Calculated properties

When trigonal AlYScN₃ (space group P3m1) is calculated with DFT-PBEsol, the ρ is 3.975 g/cm³, the mean nearest-neighbour distance is 2.026 angstrom, the a-axis lattice constant is 3.398 angstrom, the c-axis length is 8.475 angstrom and the Y-site bond length averaged over the 4 nearest neighbours is 2.201 angstrom.
We ran DFT-PBEsol on ZnMnSeTe (space group Pm) and found that its ρ is 6.645 g/cm³, its mean nearest-neighbour distance is 2.676 angstrom, its a-axis lattice constant is 6.656 angstrom, its lattice parameter b is 3.833 angstrom, its c-axis length is 6.763 angstrom and its β (conventional cell) is 108.7 °.
We ran DFT-PBE on MnZnPd2 (space group Pmmm) and found that its ρ is 9.380 g/cm³, its mean nearest-neighbour distance is 2.686 angstrom, its a-axis lattice constant is 2.959 angstrom, its lattice parameter b is 3.420 angstrom, its c-axis length is 5.827 angstrom and its Zn-site bond length averaged over the 12 nearest neighbours is 2.767 angstrom.
When InGaAlP3 (space group P3m1) is calculated with DFT-PBEsol, the ρ is 3.843 g/cm³, the mean nearest-neighbour distance is 2.386 angstrom, the a-axis lattice constant is 3.952 angstrom, the c-axis length is 9.723 angstrom and the P-site bond length averaged over the 4 nearest neighbours is 2.426 angstrom.
We ran DFT-PBE on D022 Ga₃Nb and found that its ρ is 7.795 g/cm³, its mean nearest-neighbour distance is 2.705 angstrom, its a-axis lattice constant is 3.825 angstrom, its c-axis length is 8.795 angstrom and its Nb-site bond length averaged over the 12 nearest neighbours is 2.844 angstrom. In experiments on it, a = 3.79 Å (TiAl3 type (DO22)).
We ran DFT-PBE on tetragonal TaBiO₄ (space group I4₁/a) and found that its ρ is 9.094 g/cm³, its mean nearest-neighbour distance is 1.986 angstrom, its a-axis lattice constant is 5.375 angstrom, its c-axis length is 11.47 angstrom and its Ta-site bond length averaged over the 4 nearest neighbours is 1.891 angstrom. Experimentally, TaBiO4 (phase not stated) has a density of 9.149 g/cm³ (from XRD lattice parameters).
We ran DFT-PBEsol on Pb2HfTiO6 (space group P21/c) and found that its ρ is 9.508 g/cm³, its mean nearest-neighbour distance is 2.108 angstrom, its a-axis lattice constant is 8.048 angstrom, its lattice parameter b is 5.663 angstrom, its c-axis length is 5.646 angstrom and its β (conventional cell) is 90.23 °.
We ran DFT-PBEsol on monoclinic MnPdCo₂ (space group P2₁/m) and found that its ρ is 10.07 g/cm³, its mean nearest-neighbour distance is 2.416 angstrom, its a-axis lattice constant is 5.149 angstrom, its lattice parameter b is 2.555 angstrom, its c-axis length is 7.444 angstrom and its β (conventional cell) is 109.9 °.
When orthorhombic NiCuAgPt (space group Pmmm) is calculated with DFT-PBE, the ρ is 12.62 g/cm³, the mean nearest-neighbour distance is 2.630 angstrom, the a-axis lattice constant is 2.799 angstrom, the lattice parameter b is 4.453 angstrom, the c-axis length is 4.487 angstrom and the Ni-site bond length averaged over the 12 nearest neighbours is 2.751 angstrom.
We ran DFT-PBE on orthorhombic Ti₂La₃N₃O₄ (space group Immm) and found that its ρ is 6.342 g/cm³, its mean nearest-neighbour distance is 2.157 angstrom, its a-axis lattice constant is 3.889 angstrom, its lattice parameter b is 4.002 angstrom, its c-axis length is 20.81 angstrom and its Ti-site bond length averaged over the 6 nearest neighbours is 2.031 angstrom.
When rhombohedral Sc₂B₃N₅ (space group R3m) is calculated with DFT-PBEsol, the ρ is 3.632 g/cm³, the mean nearest-neighbour distance is 1.679 angstrom, the a-axis lattice constant is 2.861 angstrom, the c-axis length is 37.21 angstrom and the Sc-site bond length averaged over the 4 nearest neighbours is 1.991 angstrom.
When orthorhombic CuAuLi (space group Imma) is calculated with DFT-PBE, the ρ is 8.904 g/cm³, the mean nearest-neighbour distance is 2.680 angstrom, the a-axis lattice constant is 4.937 angstrom, the lattice parameter b is 5.544 angstrom, the c-axis length is 7.289 angstrom and the Li-site bond length averaged over the 16 nearest neighbours is 3.092 angstrom.